Computed values

The recoil ejection of S from the surface of initially bare Cu(110), then modified (added S: 8.4 per nm²) (kick along the outward normal to the S atom, which has 4 S-Cu bonds to the surface and is outermost, 0.72 nm² cell at 0 K, one trajectory after a recoil of 6.292 eV) was studied in r2SCAN molecular dynamics, where its displacement of S along the outward surface normal after 96.49 fs equals 3.50 Å and its displacement of S along the outward surface normal after 133.91 fs equals 4.05 Å.